trirutile VTa$_{2}$O$_{6}$; MVS (remark: not the ground state); calculated band gap E$_{g}$: 0.27 eV
Ag$_{3}$Ni$_{4}$Co in P4mm, No. 99, -1.5% biaxial strain in the (100) plane; r²SCAN; magnetic moment: 0.54 Bohr magnetons per atom
PbSn$_{3}$O$_{8}$ in Pm, No. 6; PBEsol (remark: doubtful: two programs disagree under PBEsol); calculated band gap E$_{g}$: 0.56 eV
Ga$_{2}$LaAg$_{3}$O$_{6}$ in C2/m, No. 12, +1% uniaxial strain along [100]; HSE06; maximum distance from Ag to its first-shell neighbors: 2.083 Å; ⟨ε$_{⊥}$⟩: -0.242 %
GaNa$_{4}$Br$_{5}$ in C2/m, No. 12; PBEsol; directionally averaged hole effective mass (harmonic mean): 1.432 mₑ
V$_{2}$Zn$_{2}$Se$_{3}$S$_{3}$ in Pm, No. 6; PBEsol+DMFT; max. long-lived d moment (PM state): 1.390 μB; largest equal-time local magnetic moment of any d shell: 2.112 μB; mass enhancement m*/m: 2.413
Ga$_{2}$In$_{2}$AsSb$_{3}$ in P3m1, No. 156; PET-OMat-S (machine-learned potential); bulk modulus B$_{0}$: 41 GPa
Sn$_{5}$GaMg$_{4}$ in P4/mmm, No. 123, +3% uniaxial strain along [110], other dimensions held; r²SCAN; mean NN distance: 3.155 Å; minimum distance from Ga to its nearest neighbors: 3.156 Å; maximum distance from Ga to its first-shell neighbors: 3.383 Å